First-principles data

HSE06 run on hexagonal TiTa2W2B4C3 [P-6m2, No. 187] finished: Heyd–Scuseria–Ernzerhof (HSE06) bulk modulus B = 344 GPa, G_HSE06 = 280 GPa, HSE06 Young's modulus = 660 GPa
r2SCAN run on monoclinic CuZn2O3 [Pm, No. 6] finished: cell volume per atom = 11 Å³ per atom
r2SCAN run on orthorhombic La2NiSi [Amm2, No. 38] finished: E_f = -0.6 eV atom⁻¹
r2SCAN+rVV10 run on triclinic CuPI5 [P-1, No. 2] finished: cell volume per atom = 36 Å³ per atom
r2SCAN+U+rVV10 run on orthorhombic V2OCl4 [Pnna, No. 52] finished: maximum magnetic moment on an individual atom = 1.55 μ_B, magnetization = 0.00 T, lowest energy among non-FM spin configurations, referenced to FM = -12 meV per magnetic atom
r2SCAN run on tetragonal Co9Al [P4/m, No. 83] finished: shear modulus = 101 GPa, Young's modulus (Y) = 258 GPa
HSE06 run on triclinic B3NO6 [P1, No. 1] finished: computed minimum vertical gap between the valence and conduction bands = 3.15 eV
r2SCAN run on cubic V2MoIn(311) surface [Fm-3m, No. 225] finished: surface formation energy = 2.0 J m⁻²
r2SCAN run on Zr5TiN2 [Pmma], no spin finished: cell volume per atom = 17 Å³ per atom
r2SCAN run on cubic Sr4Be3Si20 [Pm-3n, No. 223] finished: ρ_calc = 2.96 g/cm3, decomposition energy ΔEd (compound minus competing phases) = 41 meV per atom, cohesive energy = 4.31 eV atom⁻¹, N(EF) = 0.15 per eV per atom
r2SCAN+U run on trigonal Cu5CoSc6O13 [P3m1, No. 156] finished: cell volume per atom = 12 Å³ per atom
HSE06 run on tetragonal WO3 [P4/nmm, No. 129] finished: computed band gap = 1.8 eV [measured: WO3 (phase not stated): band gap 2.7 eV (indirect, approximate)]